With PBEsol on HSE06 geometries, we obtain for vanadium (V, which isn't a vacancy) on Ge's site in rutile GeO2 (space group P42/mnm) (charge -1, spin 1, about D2h symmetry, nucleus: O with 2 Ge at 1.84 to 1.85 Å and 1 V at 1.97 Å, 1.97 Å from the atom with the most spin, mean of 4 alike) a ¹⁷O isotropic hyperfine coupling constant of 3.89 MHz, an anisotropic part b of the ¹⁷O hyperfine interaction (A∥ = a_iso + 2b) of -1.08 MHz and a N↑ − N↓ in the atom's Voronoi cell of 0.030 electrons.

Calculations on the band of the antisymmetric N-C stretch of CH3 bonded to N (mixed with the rock of CH3 bonded to N; one mode per cell) at the reacting site after the step SiMe3(NMe2) → SiMe3* + NMe2* on bare Cu(110) (1.1 nm² cell) with DFT-PBEsol (remark: not checked against measurements; the product may have lower forms) yield an infrared intensity per cell for polarization perpendicular to the surface of 0.0 km/mol.

With r²SCAN ΔSCF, we obtain for a pair made of a B substitutional and a Ge substitutional (BC–GeC) in C (space group Fd-3m, #227) (charge +1, atom: C with 1 B at 1.53 Å and 3 C at 1.53 to 1.60 Å, 1.5 Å from the defect) (remark: such values missed their lab check; one k-point can split like atoms by about 0.3 eV) a C 1s binding energy shift with respect to the pristine bulk of 0.33 eV, an initial-state C 1s binding-energy shift with respect to the pristine crystal of 0.55 eV and a core-hole screening component of the carbon 1s XPS chemical shift vs. the defect-free crystal of -0.22 eV.

With TASK on r²SCAN geometries, we obtain for Be-substituted InAlP₂ (P-4m2, 6.25% of In atoms replaced, dopant density 6.8×10²⁰ cm⁻³) (atomically ordered alloy, neutral dopants on a regular lattice, r2SCAN cell of the dopant-free crystal, SOC off) (remark: the same calculation in HSE06 missed its lab check) a rigid-band optical mass of the undoped host at the same hole density of 0.646 mₑ and an unscreened intraband plasma energy ħω_p of the dopant-free host with the Fermi level rigidly shifted to the same hole density of 1.21 eV.